{"formula": "Ga-Zn-O in the amorphous phase (Ga:Zn at. ratio 1:2)", "case": "Zn atom (bonded to 4 O; 2.38 Å from the defect) at interstitial H (charge +1; as a hydroxyl; nearest metals Zn at 2.4 Å, Zn at 2.5 Å, Zn at 2.6 Å, Zn at 3.2 Å and Zn at 3.2 Å)", "xc": "DFT (r2SCAN)", "remark": "such values missed their lab check; a learned potential made the glass", "QCC C_Q for Zn-67 [MHz]": 20.9, "EFG asymmetry parameter η": 0.73}
{"formula": "In-Zn-O in the amorphous phase (In:Zn at. ratio 5:1)", "case": "Zn atom (bonded to 4 O; to 5 O without the defect; 3.29 Å from the defect) at interstitial H (charge -1; as H on metal; nearest metals In at 1.8 Å, Zn at 1.9 Å, In at 2.8 Å, Zn at 2.9 Å and In at 2.9 Å)", "xc": "HSE06 on r2SCAN geometries", "remark": "such values missed their lab check; a learned potential made the glass; usually not the lowest form at this charge", "QCC C_Q for Zn-67 [MHz]": -17.3}
{"formula": "a-InGaZnO (In:Ga:Zn = 1:1:4)", "case": "Zn atom (neighbours O at 1.96, 1.98 and 1.99 Å; H at 1.64 Å; nearest metal Zn at 2.97 Å; 1.64 Å from the defect) at interstitial H (charge -1; as H on metal; nearest metals Zn at 1.6 Å, Zn at 1.7 Å, Ga at 3.0 Å, Ga at 3.1 Å and Zn at 3.6 Å)", "xc": "DFT (r2SCAN)", "remark": "such values missed their lab check; a learned potential made the glass; usually not the lowest form at this charge", "QCC C_Q for Zn-67 [MHz]": -5.6, "EFG asymmetry parameter η": 0.69}
{"formula": "amorphous Ga-Zn oxide (Ga:Zn = 1:5)", "case": "Zn atom (neighbours O at 1.90, 1.92 and 1.92 Å; nearest metal Zn at 3.12 Å; 2.57 Å from the defect) at an O vacancy (charge +2; the missing O was bonded to 1 Ga and 3 Zn; nearest metals Zn at 2.0 Å, Zn at 2.4 Å, Zn at 2.6 Å, Ga at 2.6 Å and Zn at 3.0 Å)", "xc": "LAK on r2SCAN geometries", "remark": "such values missed their lab check; a learned potential made the glass", "QCC C_Q for Zn-67 [MHz]": 50.0, "EFG asymmetry parameter η": 0.06}
{"formula": "In-Zn-O in the amorphous phase (In:Zn at. ratio 1:5)", "case": "Zn atom (bonded to 4 O; 3.19 Å from the defect) at interstitial H (charge -1; as H on metal; nearest metals Zn at 1.7 Å, Zn at 1.7 Å, Zn at 1.9 Å, Zn at 3.1 Å and Zn at 3.2 Å)", "xc": "HSE06 on r2SCAN geometries", "remark": "such values missed their lab check; a learned potential made the glass; usually not the lowest form at this charge", "QCC C_Q for Zn-67 [MHz]": 9.0}
{"formula": "In-Zn-O in the amorphous phase (In:Zn at. ratio 1:2)", "case": "Zn atom (bonded to 4 O at 1.90 to 2.03 Å), defect-free, quenched sample 6", "xc": "r2SCAN with semicore states", "remark": "such values missed their lab check; a learned potential made the glass", "QCC C_Q for Zn-67 [MHz]": 19.7}
{"formula": "Ga-Zn-O in the amorphous phase (Ga:Zn at. ratio 1:1)", "case": "Zn atom (bonded to 5 O; to 4 O without the defect; 2.74 Å from the defect) at an O vacancy (charge +2; the missing O was bonded to 4 Zn; nearest metals Zn at 2.3 Å, Zn at 2.5 Å, Zn at 2.7 Å, Zn at 2.7 Å and Ga at 3.3 Å)", "xc": "LAK on r2SCAN geometries", "remark": "such values missed their lab check; a learned potential made the glass", "QCC C_Q for Zn-67 [MHz]": -29.7}
{"formula": "a-InGaZnO (In:Ga:Zn = 10:1:1)", "case": "Zn atom (bonded to 4 O; 3.56 Å from the defect) at interstitial H (charge -1; as a hydroxyl; nearest metals In at 2.3 Å, Zn at 2.4 Å, In at 2.5 Å, In at 2.7 Å and In at 2.9 Å)", "xc": "HSE06 on r2SCAN geometries", "remark": "such values missed their lab check; a learned potential made the glass; it may ionize in a larger cell; metals trap two of the electrons, and in HSE06 such forms are almost never as stable as charge +1; includes a lasting rearrangement of the glass", "QCC C_Q for Zn-67 [MHz]": 18.4}